Simulation summary

| Compound | Symmetry | System | Theory | v_L (polycrystal) [km s⁻¹] | v_t (polycrystal) [km s⁻¹] | θ_D from the mean sound velocity [K] | lab value |
|---|---|---|---|---|---|---|---|
| KInSn | F-43m, #216 | - | PET-MAD-S 1.6 (machine-learned potential) | 3.158 | 1.752 | 180.1 | - |
| open-framework Si (Si24) | - | - | DFT-PBEsol | 8.152 | 4.638 | 551.2 | Si (Fd-3m): longitudinal speed of sound = 9050 m/s (average value); Si (diamond, Fd-3m): transverse speed of sound = 5845 m/s (298 K); Si (phase not stated): Debye temperature = 658 K (1 to 100 K, calorimetric) |
| antifluorite Mg2Ge | Fm-3m, #225 | - | SevenNet-0 (machine-learned potential) | 4.947 | 2.568 | 305.3 | Debye temperature = 492 K (single crystal, from elastic constants) |
| Ge | - | - | GFN1-xTB (tight binding) | 4.794 | 2.591 | 296.9 | longitudinal speed of sound = 5.18 km/s (293 K), transverse speed of sound = 3.2 km/s (cubic), Debye temperature = 370 K (diamond, 0 K) |
| HfN | P6_3mc, #186 | - | DFT-PBEsol | 4.798 | 1.941 | 269.2 | HfN (Fm-3m): Debye temperature = 421 K (calorimetric) |
| zinc-blende Si0.5Ge0.5 | F-43m, #216 | - | GFN1-xTB (tight binding) | 5.970 | 3.298 | 383.9 | - |
| pyrite TiO2 | - | - | GFN1-xTB (tight binding) | 6.877 | 3.551 | 578.7 | TiO2 (phase not stated): transverse speed of sound = 5.15 km/s (isotropic average); TiO2 (rutile, P42/mnm): longitudinal speed of sound = 9.21 km/s (isotropic polycrystalline average), Debye temperature = 778.1 K (298 K, from elastic constants, Hill average of single-crystal elastic constants, resonance) |
| cubic Laves phase CaAl2 | - | - | MACE-MPA-0 (machine-learned potential) | 6.728 | 4.085 | 485.7 | - |
| ZrC | Fm-3m, #225 | cell parameters taken from TaC | PET-OMAD-S (machine-learned potential) | 9.428 | 5.177 | 773.9 | unstrained ZrC (NaCl type, Fm-3m): Debye temperature = 649 K (calorimetric) |
| ZrN | Fm-3m, #225 | cell parameters taken from InN | PET-OMat-S (machine-learned potential) | 6.844 | 3.978 | 557.5 | unstrained ZrN (B1, Fm-3m): Debye temperature = 515 K (calorimetric, computed per mole of metal atoms, not per mole of all atoms, low-temperature specific heat) |
| Cu7Ni | Fm-3m, #225 | - | PET-OMat-S (machine-learned potential) | 5.016 | 2.485 | 366.6 | - |
| AlN | - | - | DFT-PBE | 10.54 | 6.119 | 917.2 | longitudinal speed of sound = 10.45 km/s (ceramic, sintered, 4-6 um grains, 1-2% voids), transverse speed of sound = 6333 m/s (wurtzite), Debye temperature = 1150 K (298 K) |
| HfCd2 | Fd-3m, #227 | - | CHGNet 0.3.0 (machine-learned potential) | 4.071 | 1.663 | 202.7 | - |
| rock-salt VN | Fm-3m | - | PET-OMAD-S (machine-learned potential) | 9.080 | 4.906 | 801.0 | Debye temperature = 527 K (NaCl type, 298 K, diffraction, X-ray Debye-Waller factors) |
| GaBi | F-43m | on the lattice of GaSb | DFT-PBE | 3.406 | 1.710 | 183.0 | - |
| KOs2S6 | Fd-3m, #227 | - | PET-OMat-S (machine-learned potential) | 4.424 | 2.433 | 277.3 | - |